DFT results

Crystal & Space group & Method & Volume per atom [A^3/atom] \\
\hline
BaSr$_{2}$Zr$_{3}$O$_{9}$ & P-3m1 & AM05 & 14.3 \\
TaSiC$_{2}$ & P6$_{3}$mc & DFT-PBEsol & 12.2 \\